Simulation summary

Crystal, System, Theory, Remark, Nuclear quadrupole coupling constant C_Q of ¹⁷O [MHz], Quadrupolar asymmetry parameter η_Q
amorphous phase of InGaZnO4 (270 K/ps quench), "O atom (bonded to 1 Ga and 2 Zn; 3.33 Å from the defect) at an O vacancy holding two H (charge +2; as one H on metal and a hydroxyl; the missing O was bonded to 2 In and 2 Ga; nearest metals Ga at 1.8 Å, In at 2.0 Å, Ga at 2.4 Å, In at 2.6 Å and In at 3.7 Å)", r²SCAN, such values missed their lab check; a learned potential made the glass, 5.57, 0.59